| crystal | case | method | B-H separation at the saddle point for the dissociating bond [Å] | abs(ν_imag) at the TS, rigid slab [cm^-1] | net Bader charge of the adsorbate at the transition state [e] | ZPE difference between transition state and initial state [eV] |
|---|---|---|---|---|---|---|
| dissociation of adsorbed BH into B* and H* on Mo(110) at a B precoverage of 23.2 nm⁻² | lateral cell area: 1.12 nm² | rev-vdW-DF2 | 1.56 | 367 | -0.48 | -0.07 |